Simulation summary

gas-phase protonolysis MoO2F2 + HN(CH3)2 → MoO2(N(CH3)2)F + HF
functional: PBE0-D3(BJ)//ωB97X-D3(BJ)
remark: the same calculation in ωB97M-V missed its lab check on activation energies
ΔH‡(298 K) relative to separated reactants on the singlet surface: 15.4 kJ mol⁻¹

amorphous Ga-Zn oxide (Ga:Zn = 2:1), metal atom (of those within 4 Å) whose 1s level changes most at interstitial H (charge +1)
functional: r2SCAN ΔSCF
remark: not checked against measurements; a learned potential made the glass; some sites include a lasting rearrangement of the glass
1σ spread of the Ga 2p core-level binding-energy shift over 19 sites where that atom is Ga: 0.32 eV
1σ spread of the Zn 2p core-level binding-energy shift over 13 sites where that atom is Zn: 0.33 eV

fluorinated anatase TiO2(001), with 4.7 terminal F per nm², recoil ejection of TiF from the surface, kick along the outward normal to the group TiF as a whole, which has 4 Ti-O bonds to the surface and whose Ti lies 1.45 Å below the highest atom, 1.28 nm² cell at 0 K
functional: r2SCAN+rVV10 on r2SCAN geometries
remark: not checked against measurements
neutral TiF removal energy at frozen geometry: 16.89 eV

hydroxylated monoclinic-phase ZrO2 (-111), bridging OH density 4.5 per nm², ordered monolayer of the silanetriol C4H12O3Si (O-H* + R-Si(OH)3 → O-Si(OH)2R* + H2O, R = butyl)
functional: optB88-vdW on rev-vdW-DF2 geometries
remark: this kind of calculation missed its lab check; the silanes aren't cross-linked; at one density or more, includes a rearrangement of the surface; at one density or more, protons moved, so the layer isn't quite the equation's product
surface coverage giving the lowest energy per molecule, out of 2.25 and 4.51: 2.25 molecules/nm²